{"formula": "B4 Ir3 La2 Rh2", "sg": "Fmmm, orthorhombic", "xc": "r²SCAN", "CIE L*": 76, "a* value": 2, "b*": 4, "colour coordinate C* (CIELAB)": 4}
{"formula": "Ag1 Al2 Co1", "sg": "P4/mmm, tetragonal", "xc": "r²SCAN", "CIE L*": 74, "a* value": 0.00, "b*": 2, "colour coordinate C* (CIELAB)": 2}
{"formula": "Ti2AlSi3", "sg": "Amm2", "xc": "r²SCAN", "CIE L*": 76, "a* value": 1, "b*": -1, "colour coordinate C* (CIELAB)": 1}
{"formula": "Hf3 Mg1", "sg": "I4/mmm, tetragonal", "xc": "r²SCAN", "CIE L*": 80, "a* value": -2, "b*": 3, "colour coordinate C* (CIELAB)": 4}
{"formula": "SmFe4P12", "sg": "Im-3", "xc": "r²SCAN", "CIE L*": 74, "a* value": 1, "b*": 1, "colour coordinate C* (CIELAB)": 2}
{"formula": "SmCd2", "sg": "P6/mmm", "xc": "r²SCAN", "CIE L*": 74, "a* value": 6, "b*": 3, "colour coordinate C* (CIELAB)": 7}
{"formula": "As1 Po3 Si1", "sg": "R-3, rhombohedral", "xc": "r2SCAN+rVV10", "CIE L*": 81, "a* value": 1, "b*": -3, "colour coordinate C* (CIELAB)": 3}
{"formula": "Ca1 Ga4 Pt2 Sr1", "sg": "Amm2, orthorhombic", "xc": "r²SCAN", "CIE L*": 79, "a* value": 1, "b*": 9, "colour coordinate C* (CIELAB)": 9}
{"formula": "Ni1 Se2 Zr6", "sg": "P-62m, hexagonal", "xc": "r²SCAN", "CIE L*": 79, "a* value": 0.00, "b*": 4, "colour coordinate C* (CIELAB)": 4}
{"formula": "Ca1 Sb3", "sg": "C2/m, monoclinic", "xc": "r2SCAN+rVV10", "CIE L*": 79, "a* value": -2, "b*": -1, "colour coordinate C* (CIELAB)": 2}
{"formula": "fcc cerium metal", "xc": "r²SCAN", "CIE L*": 89, "a* value": -3, "b*": 1, "colour coordinate C* (CIELAB)": 3}
{"formula": "Ag3 Ca2 Sr1", "sg": "P4/mmm, tetragonal", "xc": "r²SCAN", "CIE L*": 80, "a* value": -6, "b*": 4, "colour coordinate C* (CIELAB)": 7}
{"formula": "Au1 Co1 Ga4 Sc2", "sg": "Amm2, orthorhombic", "xc": "r²SCAN", "CIE L*": 78, "a* value": 1, "b*": 1, "colour coordinate C* (CIELAB)": 1}
{"formula": "Al2 Rh1 Sc6", "sg": "P-62m, hexagonal", "xc": "r²SCAN", "CIE L*": 73, "a* value": 3, "b*": 5, "colour coordinate C* (CIELAB)": 6}
{"formula": "Ca2Pt6Sb", "sg": "C2/m", "xc": "r²SCAN", "CIE L*": 79, "a* value": 3, "b*": 3, "colour coordinate C* (CIELAB)": 4}
{"formula": "HfTiFeCo", "sg": "F-43m", "xc": "r²SCAN", "CIE L*": 78, "a* value": 0.00, "b*": -2, "colour coordinate C* (CIELAB)": 2}
{"formula": "ZrRh4Zn2Al", "sg": "P4/mmm", "xc": "r²SCAN", "CIE L*": 77, "a* value": -3, "b*": 2, "colour coordinate C* (CIELAB)": 3}
{"formula": "Au4 Ba3 In4", "sg": "Immm, orthorhombic", "xc": "r²SCAN", "CIE L*": 81, "a* value": -1, "b*": 13, "colour coordinate C* (CIELAB)": 13}
{"formula": "LaNiPdSn2", "sg": "P4/nmm", "xc": "r²SCAN", "CIE L*": 74, "a* value": 2, "b*": 10, "colour coordinate C* (CIELAB)": 10}
{"formula": "Cu1 Ir5 Sc6", "sg": "Cmmm, orthorhombic", "xc": "r²SCAN", "CIE L*": 76, "a* value": 3, "b*": 20, "colour coordinate C* (CIELAB)": 21}
{"formula": "Hf1 Ni1 Rh1 Zn1", "sg": "F-43m, cubic", "xc": "r²SCAN", "CIE L*": 70, "a* value": -5, "b*": -2, "colour coordinate C* (CIELAB)": 6}
{"formula": "Nb6AuAl", "sg": "Pm-3", "xc": "r²SCAN", "CIE L*": 83, "a* value": 2, "b*": 3, "colour coordinate C* (CIELAB)": 4}
{"formula": "La2Ir5B4", "sg": "Fmmm", "xc": "r²SCAN", "CIE L*": 76, "a* value": 1, "b*": 4, "colour coordinate C* (CIELAB)": 4}
{"formula": "Hg1 Sn1 Yb1", "sg": "P63mc, hexagonal", "xc": "r²SCAN", "CIE L*": 82, "a* value": -4, "b*": -4, "colour coordinate C* (CIELAB)": 6}
{"formula": "La2Pt4ZnAs3", "sg": "P-4m2", "xc": "r²SCAN", "CIE L*": 73, "a* value": 2, "b*": 1, "colour coordinate C* (CIELAB)": 2}
{"formula": "Ga3 Mg2 Ni4", "sg": "Cmce, orthorhombic", "xc": "r²SCAN", "CIE L*": 80, "a* value": 1, "b*": 7, "colour coordinate C* (CIELAB)": 7}
{"formula": "Sc6RhPd5", "sg": "Cmmm", "xc": "r²SCAN", "CIE L*": 71, "a* value": 8, "b*": 22, "colour coordinate C* (CIELAB)": 23}
{"formula": "Co2 Ti3 V1", "sg": "P4/mmm, tetragonal", "xc": "r²SCAN", "CIE L*": 77, "a* value": 1, "b*": -1, "colour coordinate C* (CIELAB)": 1}
{"formula": "Cr2FeCo9", "sg": "P4/mmm", "xc": "r²SCAN", "CIE L*": 84, "a* value": 1, "b*": 0.00, "colour coordinate C* (CIELAB)": 1}
{"formula": "In1 Ru5 Si2 Y2", "sg": "P4/mbm, tetragonal", "xc": "r²SCAN", "CIE L*": 72, "a* value": 0.00, "b*": -4, "colour coordinate C* (CIELAB)": 4}
{"formula": "Sc5 Se6", "sg": "C2/m, monoclinic", "xc": "r²SCAN", "CIE L*": 43, "a* value": -5, "b*": -17, "colour coordinate C* (CIELAB)": 18}
{"formula": "Ba1 Mg13", "sg": "Fm-3c, cubic", "xc": "r²SCAN", "CIE L*": 92, "a* value": 1, "b*": -1, "colour coordinate C* (CIELAB)": 1}